First-principles data

KAu5 (space group P6/mmm) by r2SCAN meta-GGA -> modulus of rigidity 30 GPa, Young's modulus 80 GPa
Ba2ZrS4 (space group I4/mmm) by DD-r2SCANH with spin-orbit coupling -> difference between the lowest direct and fundamental band gaps (E_dir − E_g) in DD-r2SCANH 0.13 eV
LaEuScZrO6 (space group P21) by r2SCAN meta-GGA (remark: the magnetic order is undecided) -> largest atom-resolved magnetic moment 6.67 Bohr magnetons, magnetisation μ_0M 0.60 T, magnetic energy difference ΔE = E_other − E_FM (lowest-energy other order) 0.0 meV per magnetic atom
HfV2S4 (space group C2/m) by r2SCAN meta-GGA -> average volume per atom 18.5 Å³/atom
MnCo4Al8 (space group I4/mmm) by r2SCAN meta-GGA -> ρ 4.83 g/cc, energy relative to competing phases 127 meV per atom, cohesive energy 4.22 eV/atom, DOS(E_F) 0.52 per eV per atom
beta-K2Te2 by r2SCAN+rVV10 -> ρ 3.41 g/cc, energy relative to competing phases 17 meV per atom, cohesive energy 2.71 eV/atom
NaMn3O4 (space group C2/m) by PBEsol+DMFT at 600 K -> percentage of magnetic-ion-derived states at the poorer edge of the DMFT gap E_g, reported as 0 if E_g is zero or set by a wide band 0.0 %, mean long-time local moment on manganese in dynamical mean-field theory 4.5 Bohr magnetons
CaNi2RhB2 (space group P6/mmm) by r2SCAN meta-GGA -> formation energy -0.47 eV/atom